Computed values

At the r²SCAN level, Rb2LiScF6 [Fm-3m] shows a formation energy from the elements of -3.62 eV atom⁻¹.
According to TM, Ta3Ni [Pm-3n] (keeping the Ta3Pd lattice) has an electronic density of states near the Fermi level (within about 0.2 eV) of 1.050 states/eV per atom and a largest on-site spin moment of 0.000 μB.
According to HSE, Sr2PdPt [R3m] (on the lattice of Sr2PdCu) (remark: without LO-TO splitting) has a maximum zone-center phonon frequency (no LO-TO splitting) of 202 cm⁻¹.
According to vdW-DF3-opt2, Ti8Mo2NiPt [I4/mmm] has a mean atomic volume of 15.4 Å^3/atom.
According to TASK, NbVO5 [P4/nmm] has a hole eff. mass (directional harmonic avg.) of 2.176 m₀.
According to r2SCAN-L, TaCuGa2 [P4/mmm] has a calculated band gap of 0.00 eV.
According to r²SCAN, HgCdSn2Se4 [C2/m] has a density of 6.918 g/cm3, a mean distance to the closest neighbouring atom of 2.753 angstrom, a length of lattice vector a of 13.95 angstrom, a lattice constant b of 4.158 angstrom, a length of lattice vector c of 7.227 angstrom and a β (conventional cell) of 97.22 degrees.
At the GGA-PBEsol level, Tl3In2I5 [C2/m] (remark: doubtful) shows an electron effective mass of 0.26 m₀.